Computed values

- monoclinic La2SiO5 in No. 15, CB electrons: HSE06+SOC S (900 K, doping 1e+21 cm⁻³) -25 uV/K
- AlPSe4 in P-42c, electrons: r²SCAN+SOC S (900 K, doping 1e+21 cm⁻³) -73 uV/K
- 51R-SiC, p-type conduction: HSE06+SOC S (900 K, doping 1e+18 cm⁻³) 739 uV/K, S (900 K, doping 1e+19 cm⁻³) 541 uV/K, S (900 K, doping 1e+20 cm⁻³) 344 uV/K, S (900 K, doping 1e+21 cm⁻³) 160 uV/K
- rhombohedral BaNb2O3(PO4)2 in No. 167, p-type conduction: r²SCAN+SOC (remark: The holes are so heavy that they may hop rather than move in bands, which the calculation assumes) S (900 K, doping 1e+18 cm⁻³) 852 uV/K, S (900 K, doping 1e+19 cm⁻³) 653 uV/K, S (900 K, doping 1e+20 cm⁻³) 455 uV/K, S (900 K, doping 1e+21 cm⁻³) 257 uV/K
- tetragonal CaAg2O4 in No. 88, p-type conduction: HSE06+SOC S (900 K, doping 1e+18 cm⁻³) 885 uV/K, S (900 K, doping 1e+19 cm⁻³) 687 uV/K, S (900 K, doping 1e+20 cm⁻³) 488 uV/K, S (900 K, doping 1e+21 cm⁻³) 291 uV/K
- tetragonal Ag3AsSe4 in No. 121, p-type conduction: HSE06+SOC S (900 K, doping 1e+18 cm⁻³) -85 uV/K, S (900 K, doping 1e+19 cm⁻³) 462 uV/K, S (900 K, doping 1e+20 cm⁻³) 337 uV/K, S (900 K, doping 1e+21 cm⁻³) 168 uV/K
- tetragonal K2SnCl6 in No. 128, CB electrons: HSE06+SOC S (900 K, doping 1e+21 cm⁻³) -55 uV/K
- orthorhombic Hf2N2S in No. 71, CB electrons: HSE06+SOC S (900 K, doping 1e+18 cm⁻³) -724 uV/K, S (900 K, doping 1e+19 cm⁻³) -526 uV/K, S (900 K, doping 1e+20 cm⁻³) -332 uV/K, S (900 K, doping 1e+21 cm⁻³) -164 uV/K